Simulation summary

## Mg + Cu system (two neutral atoms in free space), lowest electronic state found, relative to the separate atoms
scalar-relativistic LDA results
remark: not checked against measurements
interaction energy (0.45 Å apart): 932.0 eV
interaction energy (0.5 Å apart): 683.7 eV
interaction energy (0.6 Å apart): 392.0 eV
interaction energy (0.7 Å apart): 238.0 eV
interaction energy (0.8 Å apart): 144.0 eV
interaction energy (0.9 Å apart): 85.94 eV

## Al + Ga system (two neutral atoms in free space), lowest electronic state found, relative to the separate atoms
scalar-relativistic r²SCAN results
remark: not checked against measurements
interaction energy (0.5 Å apart): 795.2 eV
interaction energy (0.6 Å apart): 467.7 eV
interaction energy (0.7 Å apart): 275.8 eV
interaction energy (0.8 Å apart): 162.1 eV
interaction energy (0.9 Å apart): 98.59 eV
interaction energy (1 Å apart): 62.67 eV